Simulation summary

ordered InAs0.625Sb0.375 (R3m) / r2SCAN+D3(BJ)-ATM (remark: doubtful: it includes the strain energy of another functional's geometry) / formation enthalpy -0.29 eV per atom
ZrGeO4 (I41/a) / AM05 (remark: doubtful: it includes the strain energy of another functional's geometry) / formation enthalpy -2.54 eV per atom
MnPt7 (I4/mmm) / r2SCAN-L / formation enthalpy -0.21 eV per atom
Al2CO (aluminium monoxycarbide) (I-42d) / RPA@r2SCAN / formation enthalpy -1.50 eV per atom
Na3ScCl6 (R-3) / BEEF-vdW / formation enthalpy -2.09 eV per atom
ordered YSb0.75As0.25 (Pm-3m) / r2SCAN / formation enthalpy -1.48 eV per atom
W4GeSi7 (P4mm) / rev-vdW-DF2 / formation enthalpy -0.26 eV per atom
YInGaAlN4 (Pm) / HSE06 / formation enthalpy -0.78 eV per atom
La4Ga3Si5 (Cm) / HSE06 / formation enthalpy -0.77 eV per atom
K4H3F (I4/mmm) / PBEsol / formation enthalpy -0.84 eV per atom
AuC4N3 (Ima2) / LDA (remark: doubtful: it includes the strain energy of another functional's geometry) / formation enthalpy 0.62 eV per atom
TiV3NiZn (I4/mmm) / r2SCAN+rVV10 / formation enthalpy -0.07 eV per atom
Mg4Co3PtSb4 (P-43m) / r2SCAN-L / formation enthalpy -0.30 eV per atom
BaSiN2 (Cmce) / LAK (remark: doubtful: it includes the strain energy of another functional's geometry) / formation enthalpy -1.33 eV per atom
Se2I (C2/m) / PET-MAD-S 1.6+D3(BJ) (machine-learned potential) / formation enthalpy -0.08 eV per atom
YSc2AlN4 (Pmmm) / PET-OMAD-S (machine-learned potential) / formation enthalpy -1.73 eV per atom
ZrPd2Ga (P6_3/mmc) / r2SCAN / formation enthalpy -0.79 eV per atom
hexagonal Sc3In / r2SCAN+rVV10 / formation enthalpy -0.37 eV per atom
Ca2ZnTe3 (P-3m1) / SCAN+rVV10 / formation enthalpy -1.20 eV per atom
LiYPdSi (F-43m) / LDA / formation enthalpy -0.77 eV per atom
Sc2InAl2N5 (R3m) / r2SCAN / formation enthalpy -1.32 eV per atom
Au2ZnSiTe4 (I-42m) / HSE06 / formation enthalpy -0.19 eV per atom
Ta3Se2 (I4/mmm) / r2SCAN+rVV10 / formation enthalpy -0.58 eV per atom
ordered Ba0.25Sr0.75Cl2 (Pm-3m) / r2SCAN / formation enthalpy -2.85 eV per atom
SnGe8C (R3m) / PET-OMAD-S (machine-learned potential) / formation enthalpy 0.31 eV per atom
Hf2MoPd (P4/mmm) / RPA@r2SCAN / formation enthalpy -0.44 eV per atom
VWIr2 (Cmmm) / LDA / formation enthalpy -0.39 eV per atom
Sc2Ir3Zn (P-3m1) / rev-vdW-DF2 (remark: doubtful: it includes the strain energy of another functional's geometry) / formation enthalpy -0.74 eV per atom
ordered SbSe0.5S1.5 (Cm) / r2SCAN+rVV10 (remark: doubtful: it includes the strain energy of another functional's geometry) / formation enthalpy -0.29 eV per atom
ordered Zr0.5Ti0.5C (P-3m1) / r2SCAN / formation enthalpy -0.86 eV per atom
B19 NbPt / HSE06 / formation enthalpy -0.75 eV per atom
Sc6In4AlGa (I4/mmm) / PBEsol / formation enthalpy -0.51 eV per atom